- Pd2Mg2Sr [I4/mmm, No. 139]: r2SCAN G-modulus 24.3 GPa, E-modulus 64.3 GPa, Poisson's ratio 0.32, ρ_calc 5.25 g/cm^3, K 60.0 GPa, universal anisotropy 0.16
- Ir6CoB3 [P21/m, No. 11]: r2SCAN total magnetic moment per atom 0.24 μ_B/atom
- SnZnRb2Se4 [I-42m, No. 121]: HSE06 calculated smallest direct band-gap energy E_g,dir 2.79 eV, calculated band gap with SOC 2.61 eV, calculated smallest same-k valence-to-conduction gap with SOC 2.65 eV
- AgRb6F12 [R-3, No. 148]: r2SCAN average atomic basin volume of rubidium from Bader analysis 26.0 Å3, average atomic basin volume of silver from Bader analysis 12.9 Å3, average atomic basin volume of fluorine from Bader analysis 17.1 Å3